First-principles data

compound; symmetry; theory; result
RhMgCuF₆; P4₂nm; r²SCAN; "centroid of the Cu-projected phonon DOS 148 cm⁻¹; centroid of the Mg-projected phonon DOS 314 cm⁻¹; centroid of the Rh-projected phonon DOS 236 cm⁻¹; centroid of the F-projected phonon DOS 290 cm⁻¹"
SrTeO₄; Pbcn; r²SCAN; "centroid of the Sr-projected phonon DOS 130 cm⁻¹; centroid of the Te-projected phonon DOS 251 cm⁻¹; centroid of the O-projected phonon DOS 448 cm⁻¹"
MnZnP₂O₇; P2₁/c; r2SCAN+U; "centroid of the Zn-projected phonon DOS 176 cm⁻¹; centroid of the Mn-projected phonon DOS 189 cm⁻¹; centroid of the P-projected phonon DOS 644 cm⁻¹; centroid of the O-projected phonon DOS 519 cm⁻¹"
CH₃NH₃AsO₂·H₂O; P2₁; r2SCAN+rVV10; "centroid of the C-projected phonon DOS 699 cm⁻¹; centroid of the H-projected phonon DOS 1707 cm⁻¹; centroid of the As-projected phonon DOS 228 cm⁻¹; centroid of the O-projected phonon DOS 388 cm⁻¹; centroid of the N-projected phonon DOS 691 cm⁻¹"
AgCaSb; P6₃mc; r2SCAN+rVV10; "centroid of the Ca-projected phonon DOS 162 cm⁻¹; centroid of the Ag-projected phonon DOS 86 cm⁻¹; centroid of the Sb-projected phonon DOS 113 cm⁻¹"
AuLaO; P4/nmm; r²SCAN; "centroid of the La-projected phonon DOS 135 cm⁻¹; centroid of the Au-projected phonon DOS 47 cm⁻¹; centroid of the O-projected phonon DOS 368 cm⁻¹"
Be₂KB₃O₇; C2/c; r²SCAN; "centroid of the K-projected phonon DOS 134 cm⁻¹; centroid of the Be-projected phonon DOS 674 cm⁻¹; centroid of the B-projected phonon DOS 923 cm⁻¹; centroid of the O-projected phonon DOS 551 cm⁻¹"
SnGd₂S₅; Pbam; r²SCAN; "centroid of the Gd-projected phonon DOS 102 cm⁻¹; centroid of the Sn-projected phonon DOS 136 cm⁻¹; centroid of the S-projected phonon DOS 237 cm⁻¹"
CsCl-type CoZr; -; r²SCAN; "centroid of the Zr-projected phonon DOS 163 cm⁻¹; centroid of the Co-projected phonon DOS 161 cm⁻¹"
Bi₂Sr₂O₂S₃; C2/m; r²SCAN; "centroid of the Sr-projected phonon DOS 124 cm⁻¹; centroid of the Bi-projected phonon DOS 89 cm⁻¹; centroid of the O-projected phonon DOS 388 cm⁻¹; centroid of the S-projected phonon DOS 177 cm⁻¹"
V₄CrMnO₁₂; P1; r2SCAN+U; "centroid of the Mn-projected phonon DOS 190 cm⁻¹; centroid of the Cr-projected phonon DOS 280 cm⁻¹; centroid of the V-projected phonon DOS 383 cm⁻¹; centroid of the O-projected phonon DOS 419 cm⁻¹"
AuLaO₃; P2₁/m; r²SCAN; "centroid of the La-projected phonon DOS 136 cm⁻¹; centroid of the Au-projected phonon DOS 150 cm⁻¹; centroid of the O-projected phonon DOS 419 cm⁻¹"